α-aluminum(III) oxide (space group R-3c), Te replacing O, net spin moment: 1 μB for charge +5, 0 μB for charge +4, metastable defect configuration for charge +4
functional: r²SCAN
remark: it has rearranged away from the named sites; an unsure charge correction; such values missed their lab check
emission linewidth at 0 K for electron capture by the +5 charge state: 0.62 eV

beta-gallium sesquioxide, Ti replacing Ga, Ga site with O coordination number 6 and average bond distance 2.00 Å, supercell moment 0 μB for charge +1, 1 μB for charge 0
functional: r²SCAN
remark: the host also self-traps holes; such values missed their lab check
FWHM at 0 K of the luminescence from hole capture by a centre of charge 0: 0.55 eV